First-principles data

With DFT-r2SCAN, we obtain for Al3 Cr1 Ru1 [P3m1, #156] a mass density of 4.78 g/cm3, a signed distance to the hull of all other phases (positive above) of 253 meV/atom, a cohesive energy of the solid of 4.41 eV/atom and a total DOS at the Fermi energy of 0.43 per eV per atom.
Calculations on Mn1 N1 Ti1 [P4/mmm, #123] with DFT-r2SCAN yield a ΔE$_f$ of -1.23 eV/atom.
With DFT-PBEsol, we obtain for Co2 Tc1 Zn1 [I4/mmm, #139] a K$_0$ of 245 GPa.
Calculations on BaMn2SbP [I4mm] with DFT-r2SCAN yield a mean atomic volume of 24.6 Å³ per atom.